Computed values

Formula & Symmetry & Case & Theory & Result \\
\hline
BaMgO$_{2}$ & #152 & n-type carriers & r²SCAN + spin-orbit coupling & Seebeck coefficient α for a doping density of 1e+18/cm³ at 300 K -394 μV K⁻¹; Seebeck coefficient α for a doping density of 1e+19/cm³ at 300 K -204 μV K⁻¹; Seebeck coefficient α for a doping density of 1e+20/cm³ at 300 K -64 μV K⁻¹ \\
α-plumbous oxide & #129 & p-type conduction & r²SCAN + spin-orbit coupling & Seebeck coefficient α for a doping density of 1e+18/cm³ at 900 K 728 μV K⁻¹; Seebeck coefficient α for a doping density of 1e+19/cm³ at 900 K 531 μV K⁻¹; Seebeck coefficient α for a doping density of 1e+20/cm³ at 900 K 332 μV K⁻¹; Seebeck coefficient α for a doping density of 1e+21/cm³ at 900 K 136 μV K⁻¹ \\
FeSi$_{4}$P$_{4}$ & #1 & 600 K & r2SCAN & frequency at which the normalised accumulated lattice thermal conductivity for 100 nm crystallites reaches 50% 137 cm⁻¹; frequency at which the normalised accumulated lattice thermal conductivity for 100 nm crystallites reaches 90% 235 cm⁻¹ \\
sodium cuprate(III) (NaCuO$_{2}$) & #12 & - & HSE06 & high-frequency dielectric constant 4.56; index of refraction 2.14; double refraction 1.173; sub-gap reflectivity R 0.131; electronic polarizability α$_{e}$ 5.90 Å³ per formula unit \\
tetragonal spinel Cu$_{2}$GeO$_{4}$ & - & Ge 3d core level, reference: germanium, in space group 227 & r2SCAN & E$_{B}$ referred to the valence-band maximum (VBM) 29.29 eV; chemical shift of the core level -0.07 eV; initial-state contribution to the core-level shift -0.78 eV; BE shift due to core-hole screening 0.71 eV \\
niobium monohydride (NbH) & #66 & - & r2SCAN & energy below which phonons contribute half of the electrical resistivity at 77 K 20 meV \\
ZnMnAsO6 & P-31c & - & r²SCAN+U & average Zn vibrational frequency ω$_{av}$ 140 cm⁻¹; average Mn vibrational frequency ω$_{av}$ 316 cm⁻¹; average As vibrational frequency ω$_{av}$ 244 cm⁻¹; average O vibrational frequency ω$_{av}$ 468 cm⁻¹ \\
PtSnSe$_{4}$ & #10 & 300 K & r²SCAN+rVV10 & κ$_{L}$ along a 18 W/m-K; lattice thermal conductivity along [010] 21 W/m-K; c-axis lattice thermal conductivity 1.4 W/m-K \\
BaMg$_{2}$Si$_{2}$ & #139 & p-type conduction & HSE06 + spin-orbit coupling & maximum PF/τ at 300 K 1.6 ×10¹⁰ W/(m K² s); maximum PF/τ at 600 K 6.1 ×10¹⁰ W/(m K² s); maximum PF/τ at 900 K 12 ×10¹⁰ W/(m K² s) \\
ZnMnS$_{2}$ & #156 & - & r2SCAN & average Zn vibrational frequency ω$_{av}$ 144 cm⁻¹; average Mn vibrational frequency ω$_{av}$ 167 cm⁻¹; average S vibrational frequency ω$_{av}$ 259 cm⁻¹ \\
BaB$_{2}$C$_{2}$ & #140 & - & r2SCAN & vibrational free energy at 50 K 105 meV/atom; vibrational free energy at 100 K 104 meV/atom; vibrational free energy at 200 K 96 meV/atom; vibrational free energy at 298 K 83 meV/atom; vibrational free energy at 600 K 16 meV/atom; vibrational free energy at 1000 K -122 meV/atom \\
YNiSn & #62 & - & r2SCAN & root-mean-square displacement of Y along one axis at 298 K 0.085 Å; root-mean-square displacement of Ni along one axis at 298 K 0.095 Å; root-mean-square displacement of Sn along one axis at 298 K 0.080 Å \\
orthorhombic vanadium(III) orthophosphate & #63 & 300 K & r²SCAN+U & 100 × F$_{cubic}$/F$_{harmonic}$ at classical thermal displacements 13; percentage contribution of four-phonon processes to the scattering of heat-carrying phonons 3; percentage of κ$_{lat}$ carried by phonon coherences 1 \\
trivanadium tetrasulfide (V$_{3}$S$_{4}$) & #12 & 300 K & r2SCAN & wavenumber below which vibrational modes carry 50% of the heat current 85 cm⁻¹; wavenumber below which vibrational modes carry 90% of the heat current 175 cm⁻¹ \\
Pb$_{7}$SnTe$_{8}$ & #225 & - & r2SCAN & rate of change of band-gap energy with temperature at 300 K 0.17 meV/K; band gap ZPR -13 meV; band gap renormalization at 300 K 34 meV; E$_{g}$(300 K) − E$_{g}$(0 K) 47 meV; directionally averaged high-frequency permittivity 25.50 \\
CoRe$_{2}$O$_{8}$ & #164 & - & r²SCAN+U+rVV10 & formation energy from the elements -1.71 eV per atom \\